r²SCAN gives NiAs-type TiS a colour CIELAB (L*) of 79, a colour CIELAB (a*) of 0.00, a colour CIELAB (b*) of 3 and a colour CIELAB (C*) of 3.
r²SCAN predicts that IrAg2Ga8 (C2/m) has a colour CIELAB (L*) of 85, a colour CIELAB (a*) of -1, a colour CIELAB (b*) of 1 and a colour CIELAB (C*) of 1.
r²SCAN gives AuIrRu2La6 (R3, #146) a colour CIELAB (L*) of 77, a colour CIELAB (a*) of -1, a colour CIELAB (b*) of 1 and a colour CIELAB (C*) of 1.
r²SCAN predicts that La3PdPt2Pb3 (P-62m) has a colour CIELAB (L*) of 77, a colour CIELAB (a*) of 2, a colour CIELAB (b*) of 6 and a colour CIELAB (C*) of 7.
r²SCAN predicts that AlNb3C (Cmcm, #63) has a colour CIELAB (L*) of 77, a colour CIELAB (a*) of 2, a colour CIELAB (b*) of 1 and a colour CIELAB (C*) of 2.
r2SCAN+rVV10 predicts that Ra4AsBr4 (C2/m, #12) has a colour CIELAB (L*) of 41, a colour CIELAB (a*) of -7, a colour CIELAB (b*) of -5 and a colour CIELAB (C*) of 9.
r²SCAN gives Co3MnTi2 (Cmmm, #65) a colour CIELAB (L*) of 78, a colour CIELAB (a*) of -2, a colour CIELAB (b*) of -3 and a colour CIELAB (C*) of 3.
r²SCAN predicts that Ru4Rh5 (I4/mmm) has a colour CIELAB (L*) of 92, a colour CIELAB (a*) of -1, a colour CIELAB (b*) of 2 and a colour CIELAB (C*) of 2.
r²SCAN predicts that AlAu4Cu5 (P-1, #2) has a colour CIELAB (L*) of 84, a colour CIELAB (a*) of 6, a colour CIELAB (b*) of 13 and a colour CIELAB (C*) of 14.
r²SCAN gives Al4AuPd3Y2 (P-4m2, #115) a colour CIELAB (L*) of 83, a colour CIELAB (a*) of 3, a colour CIELAB (b*) of 17 and a colour CIELAB (C*) of 18.
r²SCAN gives Al3Ir2La (Cmcm, #63) a colour CIELAB (L*) of 76, a colour CIELAB (a*) of 2, a colour CIELAB (b*) of 9 and a colour CIELAB (C*) of 9.
r²SCAN predicts that α-Mn-type Re24Zr5 has a colour CIELAB (L*) of 82, a colour CIELAB (a*) of 0.00, a colour CIELAB (b*) of 2 and a colour CIELAB (C*) of 2.
r²SCAN predicts that SrBa4Sb3O12 (Im-3m, #229) has a colour CIELAB (L*) of 37, a colour CIELAB (a*) of 0.00, a colour CIELAB (b*) of -5 and a colour CIELAB (C*) of 5.
r²SCAN predicts that Ga9Pt2Y3 (Immm, #71) has a colour CIELAB (L*) of 80, a colour CIELAB (a*) of 1, a colour CIELAB (b*) of 0.00 and a colour CIELAB (C*) of 1.
r²SCAN gives CoY3C4 (P-1, #2) a colour CIELAB (L*) of 74, a colour CIELAB (a*) of 1, a colour CIELAB (b*) of 4 and a colour CIELAB (C*) of 4.
r2SCAN+rVV10 gives Sn4Sb3 (R-3m, #166) a colour CIELAB (L*) of 94, a colour CIELAB (a*) of -1, a colour CIELAB (b*) of -1 and a colour CIELAB (C*) of 1.
r²SCAN gives BaMg2NiGa (P4/mmm) a colour CIELAB (L*) of 78, a colour CIELAB (a*) of -3, a colour CIELAB (b*) of -3 and a colour CIELAB (C*) of 4.
r2SCAN+rVV10 predicts that Bi3InMgLa (P21/m, #11) has a colour CIELAB (L*) of 78, a colour CIELAB (a*) of -1, a colour CIELAB (b*) of -2 and a colour CIELAB (C*) of 3.
r²SCAN predicts that PtRuCaGe2 (I-4m2, #119) has a colour CIELAB (L*) of 72, a colour CIELAB (a*) of 4, a colour CIELAB (b*) of 4 and a colour CIELAB (C*) of 6.
r²SCAN predicts that In3Ni4Y2 (Cmce, #64) has a colour CIELAB (L*) of 76, a colour CIELAB (a*) of 3, a colour CIELAB (b*) of 1 and a colour CIELAB (C*) of 3.
r²SCAN predicts that BaCu8As4 (I4/m) has a colour CIELAB (L*) of 72, a colour CIELAB (a*) of -2, a colour CIELAB (b*) of -1 and a colour CIELAB (C*) of 2.
r²SCAN gives PdNiLaGe2 (P4/nmm, #129) a colour CIELAB (L*) of 75, a colour CIELAB (a*) of -3, a colour CIELAB (b*) of 10 and a colour CIELAB (C*) of 10.
r²SCAN predicts that CuIrY2 (P21/m, #11) has a colour CIELAB (L*) of 76, a colour CIELAB (a*) of 0.00, a colour CIELAB (b*) of -3 and a colour CIELAB (C*) of 3.
r2SCAN+rVV10 predicts that Zn2Sr2BaSi2 (R-3m, #166) has a colour CIELAB (L*) of 72, a colour CIELAB (a*) of -5, a colour CIELAB (b*) of 3 and a colour CIELAB (C*) of 6.
r²SCAN gives Au2CuLi (P4/mmm, #123) a colour CIELAB (L*) of 85, a colour CIELAB (a*) of 9, a colour CIELAB (b*) of 8 and a colour CIELAB (C*) of 12.
r²SCAN predicts that SnMo5V6 (Immm, #71) has a colour CIELAB (L*) of 81, a colour CIELAB (a*) of 2, a colour CIELAB (b*) of 0.00 and a colour CIELAB (C*) of 2.
r²SCAN predicts that ScCoNiB2 (I-4m2) has a colour CIELAB (L*) of 79, a colour CIELAB (a*) of 3, a colour CIELAB (b*) of 4 and a colour CIELAB (C*) of 5.
r²SCAN predicts that Sc8AsP3Te3 (R-3m, #166) has a colour CIELAB (L*) of 63, a colour CIELAB (a*) of 1, a colour CIELAB (b*) of -5 and a colour CIELAB (C*) of 5.
r²SCAN gives U2AsON (P3m1) a colour CIELAB (L*) of 66, a colour CIELAB (a*) of -1, a colour CIELAB (b*) of 0.00 and a colour CIELAB (C*) of 1.
r²SCAN gives Sn4Rh2Ni (C2/m, #12) a colour CIELAB (L*) of 78, a colour CIELAB (a*) of 1, a colour CIELAB (b*) of 4 and a colour CIELAB (C*) of 4.
r²SCAN gives Y2RhSn (P21/m) a colour CIELAB (L*) of 76, a colour CIELAB (a*) of 3, a colour CIELAB (b*) of 7 and a colour CIELAB (C*) of 8.
r²SCAN predicts that GaAg3Sc4 (R-3m, #166) has a colour CIELAB (L*) of 71, a colour CIELAB (a*) of 2, a colour CIELAB (b*) of -2 and a colour CIELAB (C*) of 2.